At the r²SCAN+rVV10 shifted to the HSE06 gap level, SrSiS3 (space group P2_1/c, No. 14) shows a threshold energy for direct absorption of 1 per micrometer of 4.34 eV, a theoretical absorption onset energy minus bandgap of 0.18 eV, a threshold energy for direct absorption of 10 per micrometer of 4.74 eV, an α_direct at λ = 589 nm of 0.00 per μm and an ideal solar cell efficiency for a 0.5 μm thick absorber with direct absorption only of 0.0 %.

According to r²SCAN+U shifted to the HSE06 gap, Ca3Cr3(PO4)4 (space group P-1) has a threshold energy for direct absorption of 1 per micrometer of 4.62 eV, a theoretical absorption onset energy minus bandgap of 0.08 eV, a threshold energy for direct absorption of 10 per micrometer of 6.97 eV, an α_direct at λ = 589 nm of 0.00 per μm and an ideal solar cell efficiency for a 0.5 μm thick absorber with direct absorption only of 0.0 %.

According to r²SCAN+rVV10 shifted to the HSE06 gap, C20H28N4NiO14 (space group P-1, No. 2) has a threshold energy for direct absorption of 1 per micrometer of 4.25 eV, a theoretical absorption onset energy minus bandgap of 0.01 eV, a threshold energy for direct absorption of 10 per micrometer of 4.99 eV, an α_direct at λ = 589 nm of 0.00 per μm and an ideal solar cell efficiency for a 0.5 μm thick absorber with direct absorption only of 0.0 %.

According to r²SCAN shifted to the HSE06 gap, Rb3K4AgF8 (space group C2/m, No. 12) has a threshold energy for direct absorption of 1 per micrometer of 6.92 eV, a theoretical absorption onset energy minus bandgap of 1.65 eV, a threshold energy for direct absorption of 10 per micrometer of 7.48 eV, an α_direct at λ = 589 nm of 0.00 per μm and an ideal solar cell efficiency for a 0.5 μm thick absorber with direct absorption only of 0.0 %.

At the r²SCAN+rVV10 shifted to the HSE06 gap level, C16H17NO4S2 (space group P-1, No. 2) shows a threshold energy for direct absorption of 1 per micrometer of 3.18 eV, a theoretical absorption onset energy minus bandgap of 0.11 eV, a threshold energy for direct absorption of 10 per micrometer of 3.23 eV, an α_direct at λ = 589 nm of 0.00 per μm and an ideal solar cell efficiency for a 0.5 μm thick absorber with direct absorption only of 2.9 %.

According to r²SCAN shifted to the HSE06 gap, Cs3LaNb2O8 (space group P-3m1, No. 164) has a threshold energy for direct absorption of 1 per micrometer of 6.00 eV, a theoretical absorption onset energy minus bandgap of 0.09 eV, a threshold energy for direct absorption of 10 per micrometer of 6.40 eV, an α_direct at λ = 589 nm of 0.00 per μm and an ideal solar cell efficiency for a 0.5 μm thick absorber with direct absorption only of 0.0 %.

At the r²SCAN+rVV10 shifted to the HSE06 gap level, Rb5InBr6 (space group C2/m) shows a threshold energy for direct absorption of 1 per micrometer of 4.41 eV, a theoretical absorption onset energy minus bandgap of 0.02 eV, a threshold energy for direct absorption of 10 per micrometer of 4.58 eV, an α_direct at λ = 589 nm of 0.00 per μm and an ideal solar cell efficiency for a 0.5 μm thick absorber with direct absorption only of 0.0 %.

According to r²SCAN shifted to the HSE06 gap, SrF2 (space group P-62m, No. 189) has a threshold energy for direct absorption of 1 per micrometer of 9.07 eV, a theoretical absorption onset energy minus bandgap of 0.03 eV, a threshold energy for direct absorption of 10 per micrometer of 10.32 eV, an α_direct at λ = 589 nm of 0.00 per μm and an ideal solar cell efficiency for a 0.5 μm thick absorber with direct absorption only of 0.0 %.

According to r²SCAN+rVV10 shifted to the HSE06 gap, C8H16CuN8Ni (space group P-1, No. 2) has a threshold energy for direct absorption of 1 per micrometer of 4.59 eV, a theoretical absorption onset energy minus bandgap of 0.61 eV, a threshold energy for direct absorption of 10 per micrometer of 5.48 eV, an α_direct at λ = 589 nm of 0.00 per μm and an ideal solar cell efficiency for a 0.5 μm thick absorber with direct absorption only of 0.0 %.

At the r²SCAN+U shifted to the HSE06 gap level, LiMnVF6 (space group P4_2nm, No. 102) shows a threshold energy for direct absorption of 1 per micrometer of 4.17 eV, a theoretical absorption onset energy minus bandgap of 0.58 eV, a threshold energy for direct absorption of 10 per micrometer of 6.54 eV, an α_direct at λ = 589 nm of 0.00 per μm and an ideal solar cell efficiency for a 0.5 μm thick absorber with direct absorption only of 0.1 %.

At the r²SCAN+rVV10 shifted to the HSE06 gap level, Cd(OH)Cl (space group P6_3mc, No. 186) shows a threshold energy for direct absorption of 1 per micrometer of 4.58 eV, a theoretical absorption onset energy minus bandgap of 0.52 eV, a threshold energy for direct absorption of 10 per micrometer of 5.58 eV, an α_direct at λ = 589 nm of 0.00 per μm and an ideal solar cell efficiency for a 0.5 μm thick absorber with direct absorption only of 0.0 %.

At the r²SCAN+rVV10 shifted to the HSE06 gap level, C6H4CoN4O2 (space group P2_12_12_1, No. 19) shows a threshold energy for direct absorption of 1 per micrometer of 3.80 eV, a theoretical absorption onset energy minus bandgap of 0.02 eV, a threshold energy for direct absorption of 10 per micrometer of 4.67 eV, an α_direct at λ = 589 nm of 0.00 per μm and an ideal solar cell efficiency for a 0.5 μm thick absorber with direct absorption only of 0.2 %.

At the r²SCAN+U shifted to the HSE06 gap level, SrCoWO6 (space group C2, No. 5) shows a threshold energy for direct absorption of 1 per micrometer of 3.17 eV, a theoretical absorption onset energy minus bandgap of 0.13 eV, a threshold energy for direct absorption of 10 per micrometer of 3.28 eV, an α_direct at λ = 589 nm of 0.00 per μm and an ideal solar cell efficiency for a 0.5 μm thick absorber with direct absorption only of 2.8 %.

At the r²SCAN+rVV10 shifted to the HSE06 gap level, C16H13ClINO (space group P-1, No. 2) shows a threshold energy for direct absorption of 1 per micrometer of 3.75 eV, a theoretical absorption onset energy minus bandgap of 0.07 eV, a threshold energy for direct absorption of 10 per micrometer of 3.82 eV, an α_direct at λ = 589 nm of 0.00 per μm and an ideal solar cell efficiency for a 0.5 μm thick absorber with direct absorption only of 0.4 %.

At the r²SCAN shifted to the HSE06 gap level, KLiS (space group P63/mmc) shows a threshold energy for direct absorption of 1 per micrometer of 3.93 eV, a theoretical absorption onset energy minus bandgap of 0.11 eV, a threshold energy for direct absorption of 10 per micrometer of 4.96 eV, an α_direct at λ = 589 nm of 0.00 per μm and an ideal solar cell efficiency for a 0.5 μm thick absorber with direct absorption only of 0.1 %.

At the r²SCAN shifted to the HSE06 gap level, La3Ga5SiO14 (space group P3, No. 143) shows a threshold energy for direct absorption of 1 per micrometer of 5.67 eV, a theoretical absorption onset energy minus bandgap of 0.14 eV, a threshold energy for direct absorption of 10 per micrometer of 6.45 eV, an α_direct at λ = 589 nm of 0.00 per μm and an ideal solar cell efficiency for a 0.5 μm thick absorber with direct absorption only of 0.0 %.

According to r²SCAN+rVV10 shifted to the HSE06 gap, TlCaI3 (space group Cmcm, No. 63) has a threshold energy for direct absorption of 1 per micrometer of 4.37 eV, a theoretical absorption onset energy minus bandgap of 0.29 eV, a threshold energy for direct absorption of 10 per micrometer of 4.74 eV, an α_direct at λ = 589 nm of 0.00 per μm and an ideal solar cell efficiency for a 0.5 μm thick absorber with direct absorption only of 0.0 %.

According to r²SCAN+rVV10 shifted to the HSE06 gap, C12H12NaO12Yb (space group C2221) has a threshold energy for direct absorption of 1 per micrometer of 3.88 eV, a theoretical absorption onset energy minus bandgap of 0.32 eV, a threshold energy for direct absorption of 10 per micrometer of 6.72 eV, an α_direct at λ = 589 nm of 0.00 per μm and an ideal solar cell efficiency for a 0.5 μm thick absorber with direct absorption only of 0.1 %.

According to r²SCAN shifted to the HSE06 gap, Ba5O(PO4)3 (space group P6_3/m, No. 176) has a threshold energy for direct absorption of 1 per micrometer of 3.21 eV, a theoretical absorption onset energy minus bandgap of 0.11 eV, a threshold energy for direct absorption of 10 per micrometer of 8.34 eV, an α_direct at λ = 589 nm of 0.00 per μm and an ideal solar cell efficiency for a 0.5 μm thick absorber with direct absorption only of 2.4 %.

At the r²SCAN shifted to the HSE06 gap level, Sr3Al2O6 (space group I4/mmm, No. 139) shows a threshold energy for direct absorption of 1 per micrometer of 4.62 eV, a theoretical absorption onset energy minus bandgap of 0.98 eV, a threshold energy for direct absorption of 10 per micrometer of 5.71 eV, an α_direct at λ = 589 nm of 0.00 per μm and an ideal solar cell efficiency for a 0.5 μm thick absorber with direct absorption only of 0.0 %.

According to r²SCAN+U shifted to the HSE06 gap, La2MgVO6 (space group P2_1/c, No. 14) has a threshold energy for direct absorption of 1 per micrometer of 3.16 eV, a theoretical absorption onset energy minus bandgap of 0.36 eV, a threshold energy for direct absorption of 10 per micrometer of 4.67 eV, an α_direct at λ = 589 nm of 0.00 per μm and an ideal solar cell efficiency for a 0.5 μm thick absorber with direct absorption only of 1.5 %.

According to r²SCAN+rVV10 shifted to the HSE06 gap, C14H14BrNO4 (space group P2_1, No. 4) has a threshold energy for direct absorption of 1 per micrometer of 3.49 eV, a theoretical absorption onset energy minus bandgap of 0.04 eV, a threshold energy for direct absorption of 10 per micrometer of 5.04 eV, an α_direct at λ = 589 nm of 0.00 per μm and an ideal solar cell efficiency for a 0.5 μm thick absorber with direct absorption only of 0.5 %.

At the r²SCAN shifted to the HSE06 gap level, CaPt(PO4)2 (space group P-3) shows a threshold energy for direct absorption of 1 per micrometer of 4.45 eV, a theoretical absorption onset energy minus bandgap of 0.15 eV, a threshold energy for direct absorption of 10 per micrometer of 4.48 eV, an α_direct at λ = 589 nm of 0.00 per μm and an ideal solar cell efficiency for a 0.5 μm thick absorber with direct absorption only of 0.0 %.

According to r²SCAN+rVV10 shifted to the HSE06 gap, K6Br5F (space group C2/m) has a threshold energy for direct absorption of 1 per micrometer of 5.63 eV, a theoretical absorption onset energy minus bandgap of 0.03 eV, a threshold energy for direct absorption of 10 per micrometer of 6.61 eV, an α_direct at λ = 589 nm of 0.00 per μm and an ideal solar cell efficiency for a 0.5 μm thick absorber with direct absorption only of 0.0 %.